Within DFT-r2SCAN, Ca3Rh7Zn2 (R-3m) is found to have a reflectance at a wavelength of 450 nm of 64 %, a reflectance at a wavelength of 550 nm of 65 %, a reflectance at a wavelength of 633 nm of 70 % and a reflectance at a wavelength of 650 nm of 70 %.